Computed values

PBEsol run on cluster of 4 Cu atoms on Si(111) terminated by a single H on each top Si atom, lowest form found, unreacted with the surface (remark: the same calculation in r2SCAN+rVV10 missed its lab check; rests on an intact structure that is metastable against reacting with the surface) finished: energy per atom relative to the bulk metal = 1.39 eV, binding energy per atom against free atoms (positive if bound) = 2.69 eV, energy to split into adsorbed clusters of 2 and 2 atoms = 2.01 eV
RPBE run on ruthenium cluster (n = 2) on a bare TiN(111) substrate with an titanium-terminated surface, lowest form found, unreacted with the surface (remark: the same calculation in r2SCAN+rVV10 missed its lab check; the slab's magnetism may be an artefact) finished: energy per atom relative to the bulk metal = 0.04 eV, binding energy per atom against free atoms (positive if bound) = 5.94 eV
PBEsol run on Ru_6/β-Si3N4(10-10), NH2 density 4.5 nm⁻², NH density 4.5 nm⁻², lowest form found, unreacted with the surface (remark: the same calculation in r2SCAN+rVV10 missed its lab check) finished: energy per atom relative to the bulk metal = 2.76 eV, binding energy per atom against free atoms (positive if bound) = 5.01 eV, energy to split into adsorbed clusters of 4 and 2 atoms = 5.26 eV